* K2RbI3 [#164], (10-10) surface plane, 13.1 Å thin film: GGA-PBEsol surface energy γ 0.3 J m-2
* Al6C3N2 [#166]: r²SCAN theoretical E_gap (HOMO-LUMO) 0.032 eV
* Bi3In2Ca2 [#12]: PET-OMAD-S (machine-learned potential) (remark: doubtful: it relaxed to a cell whose proportions differ from the given one's by over 8%) wavenumber of the lowest-lying optical phonon at the Brillouin zone centre (negative if imaginary) 37.50 cm-1
* MnCa2Br6, neutral bromine vacancy (V_Br) (next to 3 Ca) in a sheet, simulation box of 27 atoms: r²SCAN (remark: doubtful) E_vac − E_VBM 3.2 eV
* GdVO4 [I41/amd], Bi substituting for V, 1 in 6: r²SCAN net spin magnetisation per cell 42 μB, largest on-site spin moment 6.941 μB
* AlPtCoTi [#160], neutral titanium vacancy (V_Ti), 32-atom supercell, referenced to the pure elements: r²SCAN E_form 3.9 eV
* AlY2Mg [#123]: GGA-PBEsol electronic density of states near the Fermi level (within about 0.4 eV) 0.734 states/eV per atom
* CdCaBaSb2 [#36], (100) surface plane, 4.7 Å thin film: r²SCAN E_vac − E_VBM 4.1 eV
* InCaO2Cl [#12], (100) surface plane, 10.8 Å thin film: r²SCAN electron affinity (EA) 4.1 eV
* VIr3 [Pm-3m], (311) surface, 4.6 Å film: LDA work function 5.1 eV
* Al3CuRh2 [#123]: HSE (remark: doubtful: it includes the strain energy of another functional's geometry) E_f -1.0 eV per atom
* In2S3 [#55], phosphorus-for-sulfur substitution (P_S) (site 2 of 3), substituted fraction x = 1/24: rVV10 ΔE_sub 1.9 eV
* ordered In0.6Ga0.4Te [#139], (001) surface plane, 15.0 Å thin film: PET-OMat-S (machine-learned potential) surface energy γ 0.1 J m-2
* SnTe5, film with its surfaces parallel to the (100) planes, about 11 Å thick, with sulfur in place of the outermost tellurium: GGA-PBEsol work function 5.7 eV
* Ni3Fe5B4 [#38], neutral iron vacancy (V_Fe) (site 4 of 4), 36-atom supercell, referenced to the pure elements: HSE (remark: doubtful: it includes the strain energy of another functional's geometry) E_form 1.4 eV
* SnLa2O5 [#55], (100) surface plane, 9.8 Å thin film: optB86b-vdW (remark: doubtful: it includes the strain energy of another functional's geometry) surface energy γ 1.0 J m-2
* GaLa [#63]: GGA-PBEsol electronic density of states near the Fermi level (within about 0.4 eV) 0.625 states/eV per atom, GH 35.62 GPa, E_VRH 89.53 GPa, Poisson's ratio (Hill) 0.257, polycrystalline longitudinal sound velocity 3.905 km/s, isotropic aggregate VS 2.234 km/s
* Ti2V2C3N [R-3m], (11-20) surface, 5.9 Å film: HSE (remark: doubtful: it includes the strain energy of another functional's geometry) surface energy γ 3.3 J m-2
* AlCu2BS4 [#5]: GGA-PBEsol strong-absorption onset (α = 10 μm⁻¹) 2.889 eV, 589 nm reflectivity 27.03 %, n at 589 nm 3.166, imaginary part of the refractive index at 589 nm 0.017, n at 193 nm 2.926, imaginary part of the refractive index at 193 nm 1.539
* SnZrS2Se2 [#2], gallium-for-tin substitution (Ga_Sn), substituted fraction x = 1/4: LDA (remark: doubtful: it includes the strain energy of another functional's geometry) ΔE_sub 0.4 eV
* Ba3Er2O5Cl2 [I4/mmm], neutral O vacancy (6-fold site), 24-atom cell, from the pure elements: GGA-PBEsol E_form 6.0 eV
* ZrLaGe [#139], bismuth-for-germanium substitution (Bi_Ge), substituted fraction x = 1/10: r2SCAN+SOC electronic density of states near the Fermi level (within about 0.4 eV) 1.184 states/eV per atom
* SnTi2O6 [#162], (11-20) surface plane, 10.0 Å thin film: HSE electron affinity (EA) 4.6 eV
* ZnK4Sb2 [#166], (11-20) surface plane, 8.9 Å thin film: HSE E_vac − E_VBM 3.3 eV
* Sn3Ni2RhLa3 [#189], (10-10) surface plane, 19.2 Å thin film: SevenNet-0 (machine-learned potential) surface energy γ 0.8 J m-2
* IrMo [#123]: r²SCAN length of lattice vector a 2.753 Å, unit-cell parameter c 3.894 Å, theoretical density 16.21 g/cm³, ⟨dNN⟩ 2.753 Å, minimum distance between any two atoms 2.753 Å
* BaPt3Cu2 [P6/mmm]: r2SCAN+SOC electronic density of states near the Fermi level (within about 0.4 eV) 0.496 states/eV per atom
* Sn7Ge3Si4 [P1], neutral Ge vacancy (site 1 of 3), 42-atom cell, from the pure elements: OFR2 (remark: doubtful: it includes the strain energy of another functional's geometry) E_form 2.2 eV
* Sn3ZnMg4 [#123], (110) surface plane, 9.1 Å thin film: r²SCAN surface energy γ 0.5 J m-2
* MnFe7 [Cmmm], (100) surface, 5.6 Å film: r²SCAN net magnetization 3.1 μB per atom
* InPd2Hf [#123], neutral hafnium vacancy (V_Hf), 32-atom supercell, referenced to the pure elements: PET-OMAD-S (machine-learned potential) E_form 2.4 eV
* MoAs2 [#12], (010) surface plane, 9.8 Å thin film: GAM electronic density of states near the Fermi level (within about 0.2 eV) 0.559 states/eV per atom